Simulation summary

- La2Nb3Si4 [P2_1/c]: r²SCAN mean interband ε2 from 800 to 2500 nm 34